First-principles data

We ran r²SCAN on C$_{\mathrm{i}}^{0}$ in ZrCr$_{6}$Ge$_{6}$ [P6/mmm] (relative to the pure elements, supercell of 39 atoms) and found that its formation energy is 2.60 eV.